{"compound": "Ni_6 cluster on graphene", "system": "lowest form found, unreacted with the surface", "method": "PBEsol", "remark": "the same calculation in r2SCAN+rVV10 missed its lab check", "island binding energy per atom with respect to well-separated adatoms (> 0 if bound) [eV]": 1.19, "E_(N−1) + E1 − EN (adsorbed clusters and isolated adatom) [eV]": 1.53, "energy per atom relative to the bulk metal [eV]": 2.18, "Eb/n relative to isolated gas-phase atoms (positive = bound) [eV]": 3.28, "E_frag (4 + 2 atoms, fragments adsorbed) [eV]": 2.56, "E_frag (3 + 3 atoms, fragments adsorbed) [eV]": 2.81}
{"compound": "elemental ruthenium", "space_group": "P6₃/mmc, hexagonal", "system": "substitutional Al solute on the Ru site at the (0001) growth fault (I1)", "method": "RPBE on r2SCAN geometries", "remark": "not checked against measurements; the reference site may not be converged", "E_seg at the site nearest the fault plane, negative for binding [eV]": -0.239}
{"compound": "ZnEt2 adsorbed on fluorinated monoclinic ZrO2(-111), with 18.0 F per nm²", "system": "coverage 0.75 per nm², intact", "method": "r2SCAN+rVV10", "remark": "not checked against measurements; the surface is metastable, as it has a lower form; a bond of the surface opens", "binding energy to the surface (negative if bound) [eV]": -0.65}
{"compound": "amorphous In-Ga-Zn oxide (In:Ga:Zn = 2:2:1)", "system": "In atom (bonded to 5 O; 2.90 Å from the defect) at interstitial H (charge -1; as a hydroxyl; nearest metals In at 2.5 Å, In at 2.7 Å, Ga at 2.8 Å, In at 2.8 Å and In at 2.9 Å)", "method": "LAK on r2SCAN geometries", "remark": "such values missed their lab check, which had only other elements; a learned potential made the glass; metals trap two of the electrons, and in HSE06 such forms are almost never as stable as charge +1", "¹¹⁵In NQCC (C_Q) [MHz]": -341}
{"compound": "gas-phase dissociation ZrCl4(thf) → ZrCl3(thf) + Cl", "system": "thf: tetrahydrofuran", "method": "r2SCAN-D4//ωB97X-D3(BJ)", "remark": "not checked against measurements", "bond dissociation energy at 0 K [eV]": 4.80}
{"compound": "Si(111) terminated with one H per outermost Si atom", "system": "etch step (*Si)SiF3 + HF(g) → *SiH + SiF4(g) (HF breaking the last Si-Si back bond), 1.15 nm² cell", "method": "transition-state theory on ωB97M-V//r2SCAN+rVV10", "remark": "r2SCAN+rVV10 missed its lab check on barriers", "log10(rate/s⁻¹) per free site, from the gas at 1 Torr and 25 °C": -20.7, "log10(rate/s⁻¹) per free site, from the gas at 1 Torr and 250 °C": -10.8, "log10(rate/s⁻¹) per free site, from the gas at 1 Torr and 600 °C": -5.4, "log10 of the rate coefficient in s⁻¹ for crossing the activation barrier from the adsorbed state, 25 °C": -14.5, "log10 of the rate coefficient in s⁻¹ for crossing the activation barrier from the adsorbed state, 250 °C": -3.5}
{"compound": "gaseous HfCp(NMe2)3", "system": "name: (cyclopentadienyl)tris(dimethylamido)hafnium", "method": "ωB97X-D3(BJ)", "Hf partial atomic charge (Hirshfeld) [e]": 0.63, "Cp ligand charge (Hirshfeld) [e]": -0.06, "algebraically smallest sum of Hirshfeld atomic charges over one N(CH₃)₂ ligand [e]": -0.21, "highest Hirshfeld charge on an NMe2 ligand [e]": -0.18}
{"compound": "cleavage of the Si–Si bond in the Si cluster model SiH₂(OH)-SiH(SiH₃)₂ by aqueous F⁻", "system": "3 further explicit waters, etchant at 1 mol/L, associative path", "method": "ωB97M-V/SMD//B3LYP-D4", "remark": "this method missed its lab check; in ωB97M-V/SMD it lies below a neighboring minimum, so is no barrier from that side", "Gibbs free energy ΔG at 25 °C of the second transition state, in which the Si–Si bond breaks, referenced to infinitely separated reactants [kJ/mol]": 27.6}
{"compound": "InGaZnO₄ in the amorphous phase", "system": "O atom (bonded to 2 In and 1 Zn; 3.44 Å from the defect) at interstitial H (charge -1; as H on metal; nearest metals In at 1.7 Å, Ga at 2.4 Å, In at 2.6 Å, In at 3.1 Å and In at 3.2 Å)", "method": "LAK on r2SCAN geometries", "remark": "such values missed their lab check; a learned potential made the glass; usually not the lowest form at this charge", "¹⁷O quadrupole coupling constant (C_Q) [MHz]": 3.21}
{"compound": "sinoite (disilicon dinitride oxide)", "system": "O-vacancy pair (O(N)–V(Si)), charge 0, spin 1/2, about C1 symmetry, nucleus: Si with 1 O at 1.61 Å and 3 N at 1.69 to 1.79 Å, 2.51 Å from the atom with the most spin", "method": "HSE06", "∫(ρ↑ − ρ↓) dV over the atom's Voronoi cell [electrons]": 0.012, "s-orbital spin population in the atom's PAW sphere [electrons]": 0.001, "l = 1 component of the spin population in the atom's PAW sphere [electrons]": 0.001, "atomic d spin population ρd (PAW sphere) [electrons]": 0.005}
{"compound": "a-InGaZnO (In:Ga:Zn = 4:2:3)", "system": "O atom (bonded to 3 In and 1 Ga; 3.04 Å from the defect) at interstitial H (charge -1; as a hydroxyl; nearest metals In at 2.3 Å, In at 2.5 Å, Zn at 2.5 Å, In at 2.6 Å and In at 2.8 Å)", "method": "LAK on r2SCAN geometries", "remark": "such values missed their lab check; a learned potential made the glass; metals trap two of the electrons, and in HSE06 such forms are almost never as stable as charge +1", "¹⁷O quadrupole coupling constant (C_Q) [MHz]": -1.74}
{"compound": "α-cristobalite SiO₂(101) surface with a single-silanol density of 4.9 nm⁻²", "system": "reaction O-MoCl4* + Si2H6 → O-MoHCl3* + SiH2(SiH3)Cl (ligand swap with a co-reactant; following O-H* + MoCl5 → O-MoCl4* + HCl; the grafted Mo is bonded to one O of the surface), 1.63 nm² cell", "method": "transition-state theory on RPBE//r2SCAN+rVV10", "remark": "not checked against measurements", "log10(rate/s⁻¹) per free site from the gas at 1 Torr, 100 °C": -13.8, "log10(rate/s⁻¹) per free site from the gas at 1 Torr, 200 °C": -10.6, "log10(rate/s⁻¹) per free site from the gas at 1 Torr, 300 °C": -8.5, "log10(rate/s⁻¹) per free site from the gas at 1 Torr, 400 °C": -7.0}
{"compound": "Rh(CH₂CHCH₂)(CH₂CHCH)* → Rh(CH₂CHCH₂)* + CH₂CHCH* on Rh(111)", "method": "harmonic transition-state theory on RPBE//rev-vdW-DF2", "remark": "the saddle has no imaginary mode on a rigid slab", "log10 kf(200 °C) in s⁻¹": 11.3, "log10 kf(300 °C) in s⁻¹": 11.6, "log10 kf(400 °C) in s⁻¹": 11.9, "log10 of the backward rate constant in site⁻¹ s⁻¹ at 300 °C and unit coverages": 11.6}
{"compound": "defect-free Si-O bonding site near the interface of an a-SiO₂ film on a-InGaZnO₄ (model 2)", "system": "2.1 Å into the amorphous SiO2 from interface 1, total charge 0, reaction: Si-O + HF → Si-F + H-O", "method": "RPBE + transition-state theory with a kT/h prefactor", "remark": "one path at one site in one model; may include a change elsewhere in the stack; not checked against measurements", "common logarithm of the forward rate coefficient in s⁻¹, with zero-point correction, at 125 °C": -8.9, "common logarithm of the forward rate coefficient in s⁻¹, with zero-point correction, at 400 °C": 0.2, "log10 of the ZPE-corrected reverse rate constant in s⁻¹ at 125 °C": 4.4, "log10 of the ZPE-corrected reverse rate constant in s⁻¹ at 400 °C": 8.1}
{"compound": "interstitial-type O defect near the boundary of non-crystalline Al₂O₃ on non-crystalline InGa₃Zn₂O₈", "system": "0.9 Å into the amorphous InGa3Zn2O8 from interface 2, bonded to 1 Al + 1 Ga + 1 O at charge +2, bonded to 1 Ga + 1 In + 1 Zn at charge -2", "method": "HSE06", "remark": "one site in one model; this method missed its lab check", "effective U for charge state +1 [eV]": -0.29}
{"compound": "splitting of CHOH* into CH* and OH* on the tetragonal MoSi₂(112) surface with silicon as the outermost layer", "method": "optB88-vdW//rev-vdW-DF2", "remark": "the same calculation in rev-vdW-DF2 missed its lab check; the surface itself rearranges", "activation energy from the adsorbed reactant [eV]": 0.57}
{"compound": "two-atom system of uncharged Rh and Hf in free space", "system": "lowest electronic state found, relative to the separate atoms", "method": "scalar-relativistic ωB97M-V", "remark": "not checked against measurements", "interaction potential at an internuclear distance of 0.35 Å [eV]": 10750.1, "interaction potential at an internuclear distance of 0.4 Å [eV]": 7343.1, "interaction potential at an internuclear distance of 0.45 Å [eV]": 5108.2, "interaction potential at an internuclear distance of 0.5 Å [eV]": 3581.7, "interaction potential at an internuclear distance of 0.6 Å [eV]": 1894.5, "interaction potential at an internuclear distance of 0.7 Å [eV]": 1073.2}
{"compound": "zirconium(IV) silicate", "space_group": "I4₁/amd, tetragonal", "system": "Br replacing O (Br(O))", "method": "DD-RSH-CAM", "remark": "this method missed its lab check", "highest thermodynamically stable charge state [e]": 1, "q_min (lowest stable charge state) [e]": -1}
{"compound": "bare, unpassivated (001) surface of the monoclinic polymorph of HfO₂", "system": "Cl atom (in BCl2; bonded to B, and to 2 Hf of the surface) of reacted BCl3 (split into BCl2 (on Hf and O) and Cl (on Hf)), coverage 0.95 per nm²", "method": "HSE06 ΔSCF on r2SCAN+rVV10 geometries", "remark": "its lab check passed, but had no case like this; the surface is metastable, as it has a lower form; other products may be lower", "binding energy Eb of the chlorine 2p3/2 level with respect to the vacuum level of the surface without adsorbates (calibrated to one measured line) [eV]": 205.08}
{"compound": "two-atom system of uncharged Te and Hg in free space", "system": "lowest electronic state found, spin-unrestricted", "method": "scalar-relativistic r2SCAN", "2M_S at R = 1.6 Å": 0.00, "2M_S at R = 1.8 Å": 0.00, "2M_S at R = 2 Å": 0.00, "2M_S at R = 2.2 Å": 0.00, "2M_S at R = 2.4 Å": 0.00, "2M_S at R = 2.6 Å": 2}
{"compound": "amorphous Si3N4 with 4.3 NH2 and 4.3 NH per nm²", "system": "reaction NH2* + CF3C2H4SH → C3H4F3S* + NH3, 1.16 nm² cell, gas at 10 Pa", "method": "transition-state theory on optB88-vdW//r2SCAN+rVV10", "remark": "r2SCAN+rVV10 missed its lab check on sticking probabilities; its edge-sharing tetrahedra may be unusually reactive; one patch of a glass that a learned potential made; the slab has a lower form", "kB T² d ln k/dT for the reaction from the adsorbed state at 250 °C [eV]": 0.98, "log10 of the first-order rate constant for reaction of the adsorbed species, in s⁻¹, at 250 °C": 2.3, "log10 of the reverse rate constant in s⁻¹ at 250 °C": 1.1, "log10 of the reaction probability per surface collision at 250 °C": -7.8}
{"compound": "zinc-blende gallium monophosphide", "system": "F replacing P (F(P)), neutral, F relaxed off the site, like an interstitial beside a vacancy", "method": "PBEsol (partly with r2SCAN force constants) + T-matrix and Boltzmann transport", "remark": "the same calculation in r2SCAN missed its lab check; rough, as an atom is too loosely held to be harmonic", "critical defect density nc for a 10% loss of lattice thermal conductivity (LTC) at 300 K [cm⁻³]": 1.3e+18, "critical defect density nc for a 50% loss of lattice thermal conductivity (LTC) at 300 K [cm⁻³]": 2.5e+19}
{"compound": "P42/nmc Hf₀.₅Zr₀.₅O₂ containing 3.12 cation% La, 3.12 cation% Y and compensating vacancies on 1.56% of O sites", "system": "stress-free, one quasi-random Hf15Zr15LaYO63 cell", "method": "r2SCAN+rVV10", "remark": "not checked against measurements; the tetragonal cell is distorted, and is tetragonal only on average", "min(apc, bpc, cpc) [Å]": 5.093, "intermediate edge length of the pseudocubic cell [Å]": 5.100, "longest edge of the pseudocubic cell [Å]": 5.206}
{"compound": "rock-salt TiN", "space_group": "Fm-3m", "system": "interstitial B, in the lowest form on its migration path", "method": "r2SCAN", "remark": "a rival form or path lies close; not checked against measurements", "trace of the relaxation volume tensor [Å^3]": 8.8}